Calculations on GePbN2O [Cm] with PBEsol+D3(BJ) (remark: doubtful: it relaxed to a cell whose proportions differ from the given one's by over 8%) yield a ΔE_f of 0.0 eV per atom.
With GGA-PBEsol, we obtain for MnFePt6 [Fm-3m] (remark: not the ground state) a ΔE_f of -0.3 eV per atom.
Calculations on a free-standing 2D crystal of NbMoS4 [Cm] (1 layer) with GGA-PBE (remark: doubtful: it includes the strain energy of another functional's geometry) yield a ΔE_f of -0.9 eV per atom.
Calculations on a free-standing 2D crystal of BiInSe3 [P2_1/m] (1 layer) with PBE+D3 yield a ΔE_f of -0.4 eV per atom.
Calculations on iron monoselenide [P4/nmm] with DFT-LDA (remark: doubtful: it includes the strain energy of another functional's geometry) yield a ΔE_f of -0.3 eV per atom. Measurements on it find a formation enthalpy of -75.3 kJ/mol (298 K).
With GGA-PBEsol, we obtain for V2NbN3 [P-62m] a ΔE_f of -1.3 eV per atom.
With GGA-PBE, we obtain for InAlO3 [R32] a ΔE_f of -2.2 eV per atom.
With GGA-PBEsol, we obtain for tritin tetranitride [I-43d] a ΔE_f of 0.2 eV per atom.
With MACE-MPA-0 (machine-learned potential), we obtain for Zn3SiSe [P3m1] (remark: doubtful: it includes the strain energy of another functional's geometry) a ΔE_f of 0.0 eV per atom.
Calculations on GeSb2SeTe3 [R3m] with vdW-DF-cx yield a ΔE_f of -0.2 eV per atom.
With LAK, we obtain for Cu3ZnO4 [Pmmm] (remark: doubtful: it includes the strain energy of another functional's geometry) a ΔE_f of -0.9 eV per atom.
With MACE-MPA-0 (machine-learned potential), we obtain for RuNi [R-3m] a ΔE_f of 0.2 eV per atom.
With PBE+D3(BJ), we obtain for C14 SrMg2 [P6_3/mmc] (remark: doubtful: it includes the strain energy of another functional's geometry) a ΔE_f of -0.1 eV per atom. Measurements on it find a formation enthalpy of -21.3 kJ/mol (Laves phase).
With r2SCAN+rVV10, we obtain for PtNiGe2 [Pmn21] (remark: doubtful: it includes the strain energy of another functional's geometry) a ΔE_f of -0.4 eV per atom.
With r²SCAN, we obtain for Pd3Cu3In2 [Pmm2] a ΔE_f of -0.3 eV per atom.
With r²SCAN, we obtain for ordered Zn0.5Cd0.5In2S4 [F-43m] a ΔE_f of -0.8 eV per atom.
Calculations on TiSi2O6 [C222] with GGA-PBEsol yield a ΔE_f of -2.9 eV per atom.
With PET-OMAD-S (machine-learned potential), we obtain for In4P3N [P-43m] a ΔE_f of -0.1 eV per atom.
With SevenNet-0 (machine-learned potential), we obtain for CoFe [Cmmm] (remark: doubtful: it relaxed to a cell whose proportions differ from the given one's by over 8%) a ΔE_f of -0.1 eV per atom.
Calculations on calcium magnesium silicide [Pnma] with r2SCAN+D3(BJ) (remark: doubtful: it includes the strain energy of another functional's geometry) yield a ΔE_f of -0.5 eV per atom.
Calculations on Co4HfZrSi4 [Cmmm] with MS2 (remark: doubtful: it includes the strain energy of another functional's geometry) yield a ΔE_f of -0.7 eV per atom.
Calculations on In3Ga3Sb2As4 [Cm] with r2SCAN+SOC (remark: doubtful: it includes the strain energy of another functional's geometry) yield a ΔE_f of -0.3 eV per atom.
Calculations on TaWMo [Cmmm] with GGA-PBE (remark: doubtful: it includes the strain energy of another functional's geometry) yield a ΔE_f of -0.1 eV per atom.
With GGA-PBEsol, we obtain for Ag3Cu3Sn2 [Pm] a ΔE_f of 0.0 eV per atom.
Calculations on Li6CdBr8 [Fm-3m] with SevenNet-l3i5+D3(BJ) (machine-learned potential) yield a ΔE_f of -1.6 eV per atom.
Calculations on MgCd2S3 [Imm2] with PET-OMAD-S (machine-learned potential) yield a ΔE_f of -0.9 eV per atom.
With PET-MAD-S 1.6+D3(BJ) (machine-learned potential), we obtain for In3Ga3Se4Te2 [Cm] a ΔE_f of -0.6 eV per atom.
With PBE+D3(BJ), we obtain for vanadium(IV) sulfide [P-3m1] a ΔE_f of -1.0 eV per atom.
Calculations on ZnPb [Pm-3m] with GGA-PBE yield a ΔE_f of 0.2 eV per atom.
Calculations on LaAgAl3 [I4mm] with GGA-PBE yield a ΔE_f of -0.4 eV per atom.
With GGA-PBEsol, we obtain for Sc3AlN4 [Pmmm] a ΔE_f of -2.1 eV per atom.
With r²SCAN, we obtain for FeNiB2 [Pmn2_1] (remark: doubtful: it includes the strain energy of another functional's geometry) a ΔE_f of -0.2 eV per atom.